PbSnS3 (Pnma) by r2SCAN+rVV10 -> mean electron effective mass 0.57 electron masses